Simulation summary

orthorhombic GaHo3S6 (Cmc21)
functional: r2SCAN
K_0: 72 GPa